Simulation summary

zinc-blende SiC, Cr_Si, 3C polytype, charge 0, spin 1, about Td symmetry, nucleus: C with 3 Si at 1.88 Å and 1 Cr at 1.95 Å, 1.95 Å from the atom with the most spin, mean of 4 alike / r²SCAN on HSE06 geometries (remark: in a test radical the isotropic part was over 25% off the all-electron value) / isotropic ¹³C hyperfine coupling a: -18.3 MHz / axial ¹³C hyperfine coupling b (A∥ = a + 2b): -0.88 MHz